First-principles data

Within LAK on r²SCAN geometries, a Zn atom (bonded to 4 O and 1 H; to 5 O without the defect; 1.87 Å from the defect) at an O vacancy holding one H (charge -1; as H on metal; the missing O was bonded to 3 In and 1 Zn; nearest metals In at 1.7 Å, In at 2.0 Å, In at 2.3 Å, In at 3.5 Å and In at 3.9 Å) in amorphous mixed oxide of indium, gallium and zinc in the atomic proportions 10:1:1 (remark: such values missed their lab check; a learned potential made the glass; it may ionize in a larger cell; metals trap two of the electrons, and in HSE06 such forms are almost never as stable as charge +1) is found to have a C_Q(⁶⁷Zn) of 12.5 MHz.